First-principles data

Formula; Symmetry; Method; Result
LiZnAlS3; Cmc21; r2SCAN+rVV10; volume 19.5 Å³/atom
Mg4CdS5; P63/mmc; r2SCAN+rVV10; bulk modulus 82 GPa